## HfPa3Li4Se8 (space group R-3m, rhombohedral)
r²SCAN results
formation energy per atom: -1.5 eV/atom

## YBS3 (space group P2_1/c, monoclinic)
HSE06 results
calculated VBM–CBM gap: 2.9 eV